Relaxed structures from a DFT study of the aqueous cleavage of the Sn-O bond of Sn(OH)2F-OSn(OH)3 (a cluster model of SnO2) by HF; 3 further explicit waters

They can include metastable forms and fragments. Learned potentials proposed many of the starting structures.

An intermediate (2 F, 12 H, 9 O and 2 Sn atoms, singlet), relaxed in B3LYP-D4 in a continuum of water:
25
pbc="F F F"
O -0.327 -0.994 -2.849
Sn -0.42 -1.337 -0.868
O -0.406 -3.342 -1.064
O -0.813 -1.5 1.127
O -0.423 0.751 -0.485
Sn 0.518 2.047 0.923
O 2.224 0.942 0.647
O -0.062 0.552 2.408
F -1.274 2.871 1.275
F 1.289 3.052 2.482
O 0.893 3.448 -0.476
O 1.727 -1.213 -0.565
O -2.652 -1.218 -1.078
H -0.051 -0.084 -3.044
H -0.197 -3.597 -1.977
H -0.385 -0.325 1.965
H 2.006 -0.362 -0.032
H -0.77 0.849 3.004
H -0.841 1.257 -1.201
H 1.759 3.294 -0.883
H -2.969 -0.706 -1.843
H -0.536 -2.361 1.48
H 2.108 -1.984 -0.114
H -3.127 -0.873 -0.301
H 2.73 0.834 1.468

An intermediate (2 F, 12 H, 9 O and 2 Sn atoms, singlet), relaxed in B3LYP-D4 in a continuum of water:
25
pbc="F F F"
O -0.24 2.324 0.375
Sn -0.893 1.172 1.83
O 0.44 -0.171 2.518
O -1.176 2.395 3.379
O -0.633 -0.657 -0.092
Sn 1.319 -1.001 -1.201
O 2.152 -0.964 0.795
O 0.327 -0.953 -2.968
F 0.924 -2.926 -0.851
F 3.14 -1.452 -1.876
O 1.547 1.002 -1.134
O -2.751 0.494 1.787
O -2.069 -0.01 -2.106
H 0.41 1.835 -0.204
H 0.806 0.095 3.379
H -0.405 2.966 3.529
H 1.503 -0.654 1.527
H -1.293 -0.27 -2.666
H -0.967 -1.489 0.29
H 1.513 1.375 -2.029
H -1.32 -0.374 -0.806
H 0.236 -1.838 -3.355
H -2.939 -0.037 0.995
H 2.526 -1.813 1.089
H -2.156 0.951 -2.205

An intermediate (2 F, 12 H, 9 O and 2 Sn atoms, singlet), relaxed in B3LYP-D4 in a continuum of water:
25
pbc="F F F"
O -0.014 -1.159 -2.718
Sn -0.686 -1.618 -0.881
O -0.636 -3.615 -0.726
O -1.11 -1.26 1.187
O -0.397 0.861 -0.716
Sn 0.933 2.015 0.961
O 2.308 0.615 0.404
O 0.195 0.591 2.24
F 2.12 2.931 2.282
F 1.546 3.153 -0.584
O -0.717 3.137 1.215
O 1.337 -1.61 -0.166
O -2.616 -1.173 -1.217
H 0.89 -1.489 -2.85
H -1.493 -4.005 -0.962
H -0.567 -0.475 1.645
H 1.763 -0.674 0.065
H -0.361 0.992 2.927
H -0.059 1.076 -1.608
H -1.297 1.239 -0.688
H -0.645 3.967 0.716
H -2.053 -1.094 1.36
H 1.486 -2.188 0.603
H -2.798 -1.154 -2.171
H 2.87 0.939 -0.318
